formula, symmetry, system, functional, result
NbAlC, P4/nmm, "(1 1 0) surface plane, 4.4 Å film", r2SCAN+rVV10, γ_surf 1.55 J/m²
Ta₃Mo₅, P4/mmm, "W_Mo center (next to 2 Mo and 6 Ta), 1 in 20", BEEF-vdW, density of states within about 0.4 eV of the Fermi energy 0.589 states/eV per atom
Hf₂ZrNi, P4/mmm, "Au_Ni center, 1 in 8", DFT-HSE06, ΔE_sub -0.11 eV
TaV2W2Si10, I4/mmm, "Mo substituting for W, 12.5% Mo", DFT-HSE06, density of states within about 0.4 eV of the Fermi energy 0.222 states/eV per atom